First-principles data

Within ωB97X-D3(BJ), the gas-phase protolysis PtF6 + CH3CH2OH → Pt(CH3CH2O)F5 + HF is found to have a transition-state entropy at 298 K and 1 bar relative to the separated reactants, triplet path, step 1 of 2 of -103.7 J/(mol K) and a zero-point contribution to the transition-state enthalpy relative to the separated reactants, triplet path, step 1 of 2 of -13.4 kJ/mol.
the reactant complex of the gas-phase protolysis Sn(CH3)3(OH) + H2O → Sn(CH3)2(OH)2 + CH4 (singlet) was studied in r²SCAN-D4//ωB97X-D3(BJ) (remark: not checked against measurements), where its enthalpy at 298 K with respect to the infinitely separated reactants equals -31.1 kJ/mol.
Al(C2H5)3 adsorbed on Al/Ni-terminated NiAl(110) precovered with 3.0 (EtCp) per nm² (1.64 nm² cell) was studied in rev-vdW-DF2 (remark: this method missed its lab check on clean surfaces; it may split as it lands; the clean surface's cell may differ in width; it binds differently on the clean surface), where its change in adsorption energy relative to the clean surface (positive = weaker binding) equals 0.08 eV.
Within r²SCAN+rVV10, a neutral Al atom on C's site in clean diamond(001)-2×1 (surface cell area 1.01 nm²) (remark: a structure isn't fully relaxed; includes a rearrangement of the surface; the dopant has lost some of that site's bonds) is found to have a net Bader charge on the Al atom in the second atomic layer of 2.34 e.
Within PW6B95-D3(BJ)//ωB97X-D3(BJ), the gas-phase protolysis TaH3Cp2 + CH3SH → TaH2(CH3S)Cp2 + H2 (remark: the same calculation in ωB97M-V missed its lab check on transition metals' reaction enthalpies) is found to have a ΔH_rxn at 298 K of -53.8 kJ/mol.
Sn-site Be in rutile SnO2 (1×10²⁰ cm⁻³ defects in the -2 charge state, Be displaced from the lattice site on relaxation, without phonon–carrier scattering) was studied in PBEsol (partly with r²SCAN force constants) + T-matrix and Boltzmann transport (remark: the same calculation in r2SCAN missed its lab check on dopants that give free carriers), where its average phonon-defect scattering rate at 1.5 THz due to the mass difference only equals 0.69 ns⁻¹, its average phonon-defect scattering rate at 2 THz due to the mass difference only equals 2.2 ns⁻¹, its average phonon-defect scattering rate at 3 THz due to the mass difference only equals 12 ns⁻¹, its average phonon-defect scattering rate at 4 THz due to the mass difference only equals 37 ns⁻¹, its average phonon-defect scattering rate at 6 THz due to the mass difference only equals 53 ns⁻¹ and its average phonon-defect scattering rate at 8 THz due to the mass difference only equals 59 ns⁻¹.
The F–La complex (F_O–La_Hf) in ordered Hf0.5Zr0.5O2 (space group Pc) (chemically ordered alloy, most stable configuration at every charge state) was studied in HSE06 (remark: not checked against measurements), where its relaxation volume ΔV_rel of the 0 charge state equals 13.7 Å3, its slope of the defect formation energy versus biaxial strain in the (001) plane (tensile positive) for charge state 0 equals -251 meV/% and its strain derivative of the defect formation energy under uniaxial tension along [100], charge state 0 equals -67 meV/%.
The band of the Si-O stretch of OH bonded to Si (mixed with the motion of the slab's own bonds; bend of OH bonded to Si; 2 modes per cell) at the reacting site before the step O-SiMe3* + ZnEt2 → O-ZnEt* + SiMe3Et (earlier: SiMe3(NMe2) binds at O-H and loses NMe2 as HNMe2) on hydroxylated (101) face of α-cristobalite SiO2 with 4.9 OH nm⁻² present as single silanols (1.6 nm² supercell) was studied in r²SCAN+rVV10 (remark: such values missed their lab check in r2SCAN+rVV10), where its harmonic frequency ω of the band's lowest-frequency mode equals 952 cm^-1 and its harmonic vibrational frequency of the band's highest mode equals 979 cm^-1.
Within PBE0-D3(BJ)//ωB97X-D3(BJ), the reactant complex of the gas-phase protolysis MoI4 + CH3OH → Mo(CH3O)I3 + HI (triplet) (remark: not checked against measurements) is found to have an enthalpy at 298 K with respect to the infinitely separated reactants of -55.0 kJ/mol.
An O atom (bonded to 1 In and 3 Ga; to 1 In and 2 Ga without the defect; 3.26 Å from the defect) at interstitial H (charge +1; as a hydroxyl; nearest metals Ga at 2.3 Å, Ga at 2.7 Å, In at 2.7 Å, Ga at 2.8 Å and Ga at 2.9 Å) in amorphous In-Ga-O with In:Ga = 1:2 was studied in r2SCAN (remark: such values missed their lab check; a learned potential made the glass; includes a lasting rearrangement of the glass), where its ¹⁷O quadrupolar coupling constant C_Q equals 4.05 MHz and its EFG asymmetry parameter η equals 0.28.
oxygen vacancy (V_O) close to the interface between amorphous ZrO2 and amorphous Al2O3 (a-ZrO2 side of interface 1, d = 1.8 Å) was studied in TASK (remark: one site in one model; the glass itself may hold the carrier; a lower structure may be missing; the same calculation in HSE06 missed its lab check), where its E(+2/+1) − EV, with EV of amorphous ZrO2 equals 4.01 eV.
SiCl3/IrSi(011) (b < a < c setting, Si-terminated) with 10.2 P/nm² preadsorbed (1.57 nm² surface supercell) was studied in r²SCAN+rVV10//rev-vdW-DF2 (remark: the same calculation in rev-vdW-DF2 missed its lab check on clean surfaces; the surface itself rearranges; an adsorbed state may be short-lived), where its formation energy w.r.t. HCl(g) + SiH4(g) + H2(g) equals -3.14 eV and its change in adsorption energy relative to the clean surface (positive = weaker binding) equals 1.08 eV.
Zn-site Ti in ZnSe (lowest-energy configuration for each charge state) was studied in r2SCAN (remark: not checked against measurements), where its triply degenerate eigenvalue of the elastic dipole tensor (q = +2, EF = Ev, > 0 for dilatation of the crystal) equals 5.9 eV.
an extra Ba atom in porous organosilicate glass (SiCOH) with two methyl groups to three Si (charge +2, Fermi level at mid-gap, mean over cells' lowest sites) was studied in DD-PBE0 on r²SCAN geometries (remark: not checked against measurements; the glass is a bond-switching model), where its solution energy relative to a free barium atom equals -4.81 eV.
a shorted capacitor of polar (Pca21) ZrO2 (001) between Co-ended CoSi2(001) electrodes (8 cation planes thick, fluorite-type CoSi2 strained to fit the film, abrupt single-domain model, polarization counted from cubic fluorite, polarized from bottom to top, with one O moved from the film's outermost layer into the electrode at the bottom interface, one per 53 Å², neutral cell) was studied in RPBE on r²SCAN+rVV10 geometries (remark: the same calculation in r2SCAN+rVV10 missed its lab check), where its energy to remove that O from the film and insert it into the electrode equals 2.76 eV.
H3PO4 attack on the Si-O bond of the cluster Si(OH)3-OCH3 representing deposited SiO2, aqueous phase (associative pathway, 3 additional explicit waters, etchant concentration 1 mol/L) was studied in ωB97M-V/C-PCM//B3LYP-D4 (remark: this method missed its lab check; in ωB97M-V/SMD it lies below a neighboring minimum, so is no barrier from that side), where its ΔG‡(TS1) vs. separated reactants (Si–O formation, 25 °C) equals 44.9 kJ/mol and its relative Gibbs energy of TS3 (Si-O scission, 25 °C, separated reactants = 0) equals 44.4 kJ/mol.
Within rev-vdW-DF2 with HSE06 band edges, Al-site Pt in Al3YN4 (space group Cm) (chemically ordered alloy, 2a site, 4 N neighbors, mean bond length 1.95 Å, elemental reservoirs) (remark: not checked against measurements) is found to have a ΔHf (EF = E_VBM + Eg/2) of 5.87 eV and a favored charge state for the Fermi level at the gap center of 0.00 e.
A free-standing 0.55 nm thick (001) film of ZrSi2 (space group Cmcm) (number of atomic layers: 3, T: 300 K, transport axis: [100]) was studied in PBEsol + non-self-consistent spin-orbit coupling on rescaled r²SCAN geometries (remark: not checked against measurements), where its G_ball/W equals 5.21 G₀/nm, its conductance per unit cross-section in the ballistic limit equals 0.741 ×10¹⁵ S/m², its ballistic conductance per unit area relative to bulk equals 2.18 and its conductivity relative to bulk at the same constant relaxation time equals 1.89.
Within PBEsol, Au at the Cu(111)/TaN(0001) coincidence interface with Ta-terminated WC-type TaN (areal solute density 1/0.66 nm⁻², commensurate 4:3 surface cells, θ = 30°, ε(TaN) = -0.6%, -0.6%) (remark: the same calculation in r2SCAN missed its lab check; an idealized interface, with no sites tried inside the TaN; the conductor would break within itself first) is found to have a Δ(2γ_int) per solute atom in the Rice-Wang model, solute on the TaN fracture surface (negative = embrittling) of -0.78 eV.
Al-site Ta in AlN (charge +1, spin 1/2, about Cs symmetry, nucleus: Al with 4 N at 1.86 to 1.93 Å, 2.99 Å from the atom with the most spin, mean of 2 alike) was studied in HSE06 (remark: the isotropic part lacks core polarization), where its aluminum-27 A-tensor principal value closest to zero equals 6.55 MHz, its aluminum-27 A-tensor principal value ranked second by magnitude equals 7.31 MHz and its ²⁷Al principal hyperfine constant Aii (largest in magnitude) equals 8.34 MHz.
An O atom (bonded to C, and to Hf of the surface) of intact adsorbed HCOOH on (001)-oriented monoclinic HfO2 after surface hydroxylation (7.6 × 10¹⁴ OH/cm² in bridging sites) (areal coverage of 0.95 per square nanometer) was studied in r²SCAN on r²SCAN+rVV10 geometries (remark: at best metastable, as a reacted form is lower), where its O Bader charge (ground state) equals -1.24 e, its Bader charge on O in the core-hole state, including the charge of the hole equals -0.71 e and its ΔN_Bader of the adsorbate (core-hole state minus ground state, overestimates charge transfer) equals 0.14.
Within LAK on r²SCAN geometries, a Zn atom (neighbours O at 1.97, 2.03, 2.03, 2.12 and 2.31 Å; nearest metal Zn at 2.99 Å; 2.79 Å from the defect) at an O vacancy (charge +2; the missing O was bonded to 4 In; nearest metals In at 2.3 Å, In at 2.4 Å, In at 2.4 Å, Zn at 2.8 Å and In at 3.3 Å) in amorphous InGaZnO_x (In/Ga/Zn molar ratio 1/1/2) (remark: such values missed their lab check; a learned potential made the glass; includes a lasting rearrangement of the glass) is found to have a ⁶⁷Zn quadrupolar coupling constant C_Q of -15.7 MHz and an EFG asymmetry parameter η of 0.72.
A free-standing 1.28 nm thick (001) film of RhSi (space group Pnma) (16 atomic layers, both faces Si-terminated and cut 0.93 Å above the next Rh layer) was studied in PBEsol + non-self-consistent spin-orbit coupling on rescaled r²SCAN geometries, where its electronic density of states at the Fermi energy, N(EF) equals 0.433 states/(eV atom).
Within LAK on r²SCAN geometries, an O atom (bonded to 1 In and 3 Zn; 2.90 Å from the defect) at an O vacancy (charge +2; the missing O was bonded to 1 In and 2 Zn; nearest metals Zn at 2.0 Å, In at 2.1 Å, Zn at 2.4 Å, Zn at 3.4 Å and Zn at 3.4 Å) in amorphous In-Zn oxide (In:Zn = 1:1) (remark: such values missed their lab check; a learned potential made the glass; includes a lasting rearrangement of the glass) is found to have a ¹⁷O quadrupolar coupling constant C_Q of -1.84 MHz.